Calculated properties

Task: estimate the r²SCAN result for a (111)-oriented surface of cubic intermetallic YRh2 (Fd-3m).
Answer: surface energy per unit area 1.95 J/m2

Task: estimate the revTPSS result for C15 LaIr2.
Answer: ΔH_f -0.65 eV per atom

Q: What does derived from HSE06, and from the study of self-trapping (r2SCAN, with the carrier's self-interaction removed), with any spin-orbit correction give for rutile-type zirconium(IV) oxide?
A: The calculated energy gap, corrected for any spin-orbit coupling, minus the depth of the self-trapped hole (STH) state measured from the VBM is 3.69 eV.

Q: What does r2SCAN+rVV10 give for oxammite ((NH4)2C2O4·H2O)?
A: The net magnetic moment μ is 0.00 μB per atom.

Q: What does r2SCAN+U+rVV10 give for β′-lithium nickel phosphate?
A: The G-modulus is 74 GPa and the tensile modulus is 188 GPa.

Q: What does r²SCAN give for Tm7P3S6 (P-31m)?
A: The incompressibility is 67 GPa.

Task: estimate the r²SCAN result for orthorhombic zirconium titanium silicide (ZrTi3Si4) (Pmmn).
Answer: net magnetic moment μ 0.00 μB per atom

Q: What does r2SCAN+U give for monoclinic Fe2RhO3(BO3) (Pm)?
A: The maximum atomic magnetic moment μ_max is 3.82 Bohr magnetons, the net magnetization is 0.00 T and the energy of the lowest non-ferromagnetic order relative to the ferromagnetic state is -161 meV per magnetic atom.